CaNi5Pt42 (P-6m2, hexagonal), (0001) facet by r2SCAN meta-GGA => ΔE_ads of undissociated H2O at the r²SCAN level -0.87 eV